First-principles data

W_Si in zinc-blende Si0.5Ge0.5 (an ordered alloy, charge 0, spin 1, about Td symmetry, nucleus: W with 4 Ge at 2.48 to 2.49 Å, part of the defect and with the most spin) was studied in DD-PBE0 on HSE06 geometries (remark: transition-metal guests' couplings missed their lab check; the orbital term is left out, and may be large; the isotropic part lacks core polarization), where its axial part b of the tungsten-183 hyperfine interaction (A∥ = a_iso + 2b) equals 0.00 MHz.

Within HSE06, W on C's site in C [Fd-3m] (charge -1, spin 1/2, about D2d symmetry, nucleus: W with 12 C at 1.86 to 2.60 Å, part of the defect and with the most spin) (remark: transition-metal guests' couplings missed their lab check; the orbital term is left out, and may be large; the isotropic part lacks core polarization; in a test radical the isotropic part was over 25% off the all-electron value) is found to have an axial part b of the tungsten-183 hyperfine interaction (A∥ = a_iso + 2b) of 22.2 MHz.

The (W_Hf–Ba_Hf) defect complex in monoclinic hafnia [P2_1/c] (charge -1, spin 1/2, about C1 symmetry, nucleus: W with 6 O at 1.76 to 2.11 Å, part of the defect and with the most spin) was studied in r2SCAN on HSE06 geometries (remark: transition-metal guests' couplings missed their lab check; the orbital term is left out, and may be large; the isotropic part lacks core polarization; in a test radical the isotropic part was over 25% off the all-electron value), where its axial part b of the tungsten-183 hyperfine interaction (A∥ = a_iso + 2b) equals -33.3 MHz.

The (W_In–N_O) defect complex in IGZO [P2/m] (Ga and Zn ordered in rows, charge +1, spin 1/2, on the In site with 6 O at a mean 2.19 Å and the O site with 1 Ga and 3 In at a mean 2.15 Å, about Cs symmetry, nucleus: W with 1 N at 1.80 Å and 5 O at 2.02 to 2.33 Å, part of the defect and with the most spin) was studied in HSE06 (remark: transition-metal guests' couplings missed their lab check; sensitive to the k-mesh; rough, as it's sensitive to the k-mesh; the orbital term is left out, and may be large; the isotropic part lacks core polarization; in a test radical the isotropic part was over 25% off the all-electron value), where its axial part b of the tungsten-183 hyperfine interaction (A∥ = a_iso + 2b) equals -33.0 MHz.